Computed values

## GeSe2 [I-42d]
G₀W₀@r²SCAN (with r²SCAN's spin-orbit coupling added) results
theoretical lowest direct energy gap at the G0W0 level including spin–orbit interaction: 3.06 eV
theoretical E_g,dir − E_g (G0W0+SOC): 0.05 eV